First-principles data

Crystal; Functional; Specific interfacial energy [J/m2]
Gd on O-terminated diamond(111); r2SCAN; -6.54
AlGaN2(000-1) contacted by NbB; r2SCAN; 1.50
GaN(10-10) contacted by TaRh3; r2SCAN; 2.21
Ga2AsSb(110) contacted by Mg; r2SCAN; -0.14
Si(100) contacted by La5Si3, with interfacial Te; r2SCAN; -0.30
CdSe(0001) contacted by NiAl; r2SCAN; 1.08
Ru2Si on 4H-SiC(000-1); r2SCAN; 1.49
CdS(10-10) contacted by PtAl2; r2SCAN; 0.59
Si(110) contacted by Ni3Si, with interfacial Mo; r2SCAN; 0.58
6H-SiC(000-1) contacted by PtAl2; r2SCAN; 1.99
diamond(111) contacted by TiCu2Al; r2SCAN; 2.53
ZnO(10-10) contacted by BeAu; r2SCAN; -0.45